compound  system  theory  remark  stable charge state q for any E_F in the a-InGaZnO4 gap [e]
Si_Ga near the a-SiO2/a-InGaZnO4 interface (model 2)  at a depth of 4.2 Å in amorphous InGaZnO4 from interface 1  r2SCAN  one site in one model; shallow levels aren't counted  1
an O vacancy near the interface of amorphous Al2O3 on amorphous InGaZnO4  2.0 Å into the amorphous Al2O3 from interface 2  r2SCAN  one site in one model; shallow levels aren't counted; a lower structure may be missing  2